r2SCAN+D3(BJ) run on Se (C2221) (remark: doubtful: it relaxed to a cell whose proportions differ from the given one's by over 8%) finished: mean electron effective mass = 0.66 m_e
r2SCAN run on Ba2PbWO6 (C2/m) finished: shear modulus (Hill average) = 29.83 GPa, Young's modulus (Hill average) = 82.16 GPa, Poisson's ratio (Hill average) = 0.377, longitudinal speed of sound in a polycrystal = 4.397 km/s, transverse speed of sound in a polycrystal = 1.954 km/s